DFT results

* A7 P (space group R3̄m), temp. 300 K: r2SCAN+rVV10 (remark: metallic, and in good metals electrons carry most of the heat; the lattice part leaves out scattering by electrons, so may be too high) electronic thermal conductivity by Wiedemann Franz at 300 K (r2SCAN) 19 W/(m K), lattice thermal conductivity within one 100 nm grain (a) 24 W/(m K), lattice thermal conductivity within one 100 nm grain (b) 24 W/(m K), lattice thermal conductivity within one 100 nm grain (c) 6.9 W/(m K)
* AgCd₂GaS₄ (space group I4̄2m), temp. 300 K: r2SCAN lattice thermal conductivity within one 100 nm grain (a) 1.4 W/(m K), lattice thermal conductivity within one 100 nm grain (b) 1.4 W/(m K), lattice thermal conductivity within one 100 nm grain (c) 1.3 W/(m K)
* HoSF (space group P4/nmm), temp. 600 K: r2SCAN median free path (heat carriers) 9.6 nm, median speed (heat carriers) 2.7 km/s, median lifetime (heat carriers) 3.2 ps
* BaRuP (space group P4/nmm): r2SCAN superconducting temperature at other mu star (0.10) 0.00 K, superconducting temperature at other mu star (0.16) 0.00 K
* PtS₂ (space group Fd3̄m): r2SCAN electronic permittivity 10.5, ionic permittivity 1.06, refractive index 3.24, birefringence 0.000, reflectance below the gap 0.279, electronic polarisability 11.3 Å³ per formula unit
* Bi₃ScO₆ (space group R3̄), electron transport: HSE06+SOC Seebeck coefficient at 900 K (doping 1e+18 per cm³) -724 μV/K, Seebeck coefficient at 900 K (doping 1e+19 per cm³) -525 μV/K, Seebeck coefficient at 900 K (doping 1e+20 per cm³) -328 μV/K, Seebeck coefficient at 900 K (doping 1e+21 per cm³) -141 μV/K
* LaPdPb (space group P6̄2m): PBEsol+SOC resistivity at 300 K (a) 62 μΩ cm, resistivity at 300 K (c) 36 μΩ cm
* rock-salt CaO (space group Fm-3m), at 600 K: r2SCAN median free path (heat carriers) 13 nm, median speed (heat carriers) 4.6 km/s, median lifetime (heat carriers) 2.8 ps
* RbAuCl4 (space group C2/c): r2SCAN+rVV10 and r2SCAN electron Frohlich coupling 8.66, mean longitudinal polar phonon 13 meV
* BaSr(SeO₃)₂ (space group R3̄), mobile holes (h⁺): HSE06+SOC Seebeck coefficient at 300 K (doping 1e+18 per cm³) 626 μV/K, Seebeck coefficient at 300 K (doping 1e+19 per cm³) 428 μV/K, Seebeck coefficient at 300 K (doping 1e+20 per cm³) 234 μV/K, Seebeck coefficient at 300 K (doping 1e+21 per cm³) 77 μV/K
* orthorhombic perovskite NaNiF₃: r2SCAN+U mean phonon frequency (Na) 189 cm-1, mean phonon frequency (Ni) 240 cm-1, mean phonon frequency (F) 288 cm-1
* CuGePS (space group R3m): HSE06+SOC undoped Seebeck coefficient with scattering by density of states (300 K) -560 μV/K, undoped Seebeck coefficient with scattering by density of states (600 K) -319 μV/K, undoped Seebeck coefficient with scattering by density of states (900 K) -233 μV/K
* InMo₄S₈ (space group F4̄3m): r2SCAN (remark: has imaginary modes; may be too low, without LO-TO splitting) highest phonon frequency 470 cm-1
* Ba₂MoO₄ (space group I4/mmm): r2SCAN volume 16 Å³ per atom
* CrVO4-type TiPO₄ (space group Cmcm): r2SCAN+U mean on site force constant (Ti) 280 N/m, mean on site force constant (P) 994 N/m, mean on site force constant (O) 350 N/m
* dyscrasite (Ag₃Sb) (space group Pmm2): PBEsol+SOC highest phonon energy 19 meV
* Pd₃Te₂ (space group Cmcm): r2SCAN plasma energy (a) 5.3 eV, plasma energy (b) 3.5 eV, plasma energy (c) 5.5 eV
* Ca₂AgSi₃ (space group Fmmm): HSE06+SOC undoped Seebeck coefficient (c, 300 K) -11 μV/K, undoped Seebeck coefficient (c, 600 K) -20 μV/K, undoped Seebeck coefficient (c, 900 K) -28 μV/K
* ThNiIn (space group P-62m): r2SCAN electron phonon coupling lambda 0.42, three lowest branches share of lambda 32 %, superconducting temperature 0.24 K, superconducting temperature anisotropic 0.40 K, superconducting temperature by McMillan's formula 0.28 K, superconducting temperature by Allen and Dynes formula 0.28 K
* La2Cu2O5 (space group C2/m), at 300 K: r2SCAN lattice thermal conductivity (a) 5.2 W/(m K), lattice thermal conductivity (b) 6.3 W/(m K), lattice thermal conductivity (c) 4.8 W/(m K)
* NiV(PO4)2 (space group P21/m): r2SCAN+U mean on site force constant (Ni) 191 N/m, mean on site force constant (V) 403 N/m, mean on site force constant (P) 966 N/m, mean on site force constant (O) 352 N/m
* MgMoTeO₆ (space group P2₁2₁2): r2SCAN and r2SCAN+rVV10 (remark: signs depend on the cell's orientation) Pockels coefficient (r52) -4.15 pm/V, Pockels coefficient (r41) -3.16 pm/V, Pockels coefficient (r63) -2.06 pm/V
* ErCl₃ (space group C2/m), electron transport: r2SCAN+SOC highest power factor over relaxation time (300 K) 15 ×10¹⁰ W/(m K² s), highest power factor over relaxation time (600 K) 32 ×10¹⁰ W/(m K² s), highest power factor over relaxation time (900 K) 41 ×10¹⁰ W/(m K² s)
* La₂Ni₃ (space group Cmce): r2SCAN highest mode slope 6.9 cm-1/GPa, highest mode Gruneisen parameter 2.50, least Gruneisen parameter of modes from 50 cm-1 -0.3, bulk modulus 84 GPa
* Ba₂CrN₃ (space group P1̄), temp. 600 K: r2SCAN lattice thermal conductivity 1.6 W/(m K), isotopically pure lattice thermal conductivity 1.6 W/(m K), lattice thermal conductivity in 100 nm grains 1.3 W/(m K), lattice thermal diffusivity 0.76 mm²/s, isochoric heat capacity 2.15 MJ/(m³ K), heat capacity weighted anharmonic linewidth percent of frequency 4.4
* NiSi₃P₄ (space group I4̄2m), electron transport: HSE06+SOC Seebeck coefficient at 900 K (doping 1e+18 per cm³) -316 μV/K, Seebeck coefficient at 900 K (doping 1e+19 per cm³) -491 μV/K, Seebeck coefficient at 900 K (doping 1e+20 per cm³) -305 μV/K, Seebeck coefficient at 900 K (doping 1e+21 per cm³) -132 μV/K
* MgAl₂H₈ (space group P3̄m1), electron transport: r2SCAN+SOC Seebeck coefficient at 300 K (doping 1e+18 per cm³) -553 μV/K, Seebeck coefficient at 300 K (doping 1e+19 per cm³) -356 μV/K, Seebeck coefficient at 300 K (doping 1e+20 per cm³) -168 μV/K, Seebeck coefficient at 300 K (doping 1e+21 per cm³) -44 μV/K
* BaHo2PdO5 (space group P4/mbm), at 600 K: r2SCAN lattice thermal conductivity within one 100 nm grain (a) 1.5 W/(m K), lattice thermal conductivity within one 100 nm grain (b) 1.5 W/(m K), lattice thermal conductivity within one 100 nm grain (c) 2.0 W/(m K)
* CaAg2S2 (space group P-3m1): r2SCAN+SOC undoped carriers of each sign (900 K) 3.2e+16 per cm³
* CuRhO₂ (space group P6₃/mmc), temp. 300 K: r2SCAN cubic forces at classical thermal displacements percent of harmonic 15, four phonon percent of heat carrying phonons scattering 14, tunnelling percent of conductivity 0.00
* Cu2ZnSiTeS3 (space group Cm), holes: r2SCAN+SOC (remark: The undoped crystal's own electrons and holes change the coefficient by 10 μV/K or more up to 10¹⁸ per cm³ at 900 K, and the second set's often at heavier doping and lower temperature too. Those values hang on the gap, and on giving electrons and holes the same relaxation time. r2SCAN usually makes a gap too narrow. HSE06 gives these bands a gap of 1.84 eV) highest power factor over relaxation time (300 K) 20 ×10¹⁰ W/(m K² s), highest power factor over relaxation time (600 K) 37 ×10¹⁰ W/(m K² s), highest power factor over relaxation time (900 K) 50 ×10¹⁰ W/(m K² s)
* Pt2SeS (space group P-4m2): HSE06 electronic permittivity 10.9, refractive index 3.30, birefringence 0.607, reflectance below the gap 0.286, electronic polarisability 14.7 Å³ per formula unit